{"formula": "RhClI2", "sg": "C2/m", "case": "two-dimensional structure, 1 layer", "xc": "HSE06+D3", "computed smallest direct gap [eV]": 2.535}
{"formula": "CuAu-type copper indium sulfide", "case": "Pt_{Cu}, 1 in 8", "expt.": "undoped CuInS2 (tetragonal, I-42d): band gap 1.5 eV (direct)", "xc": "r2SCAN+rVV10", "computed widest gap near the Fermi level [eV]": 0.837, "computed gap between filled and empty levels [eV]": 0.000}
{"formula": "YbNi4As2", "sg": "P42/mnm", "xc": "DFT (r2SCAN)", "volume [Å³ per atom]": 14}
{"formula": "LaScNi2Sn2", "sg": "P-3m1", "xc": "DFT-PBEsol", "density of states within about 0.2 eV of the Fermi level [states/eV per atom]": 0.497}
{"formula": "YSc2Al2N5", "sg": "C2/m", "xc": "SevenNet-0 (machine-learned potential)", "shear modulus (Hill average) [GPa]": 104.4, "Young's modulus (Hill average) [GPa]": 268.2, "highest zone-centre vibration of the computed cell [cm⁻¹]": 737.3, "Poisson's ratio (Hill average)": 0.284, "longitudinal speed of sound in a polycrystal [km/s]": 8.732, "transverse speed of sound in a polycrystal [km/s]": 4.793}
{"formula": "Ta2O5", "sg": "Cmmm", "case": "Mo substituting for Ta, 12.5% Mo", "xc": "PBEsol+DMFT", "largest lasting moment of a d shell in the paramagnet [μB]": 0.900, "largest instantaneous moment of a d shell [μB]": 1.655}
{"formula": "HfSn2Pt2S10", "sg": "P3m1", "case": "Ga_{Sn} (site 1 of 2), 1 in 6", "xc": "r2SCAN+rVV10", "lattice constant a [Å]": 3.606, "lattice constant c [Å]": 27.27, "mean distance from the doped site to its 6 nearest neighbours [Å]": 2.471, "change in volume per atom [%]": -2.939}
{"formula": "AsNF2", "sg": "Cmc21", "xc": "HSE06+D3", "density [g/cm³]": 3.382, "mean distance to the nearest neighbour [Å]": 1.705, "lattice constant a [Å]": 8.815, "lattice constant b [Å]": 5.529, "lattice constant c [Å]": 5.115, "mean distance from As to its 4 nearest neighbours [Å]": 1.707}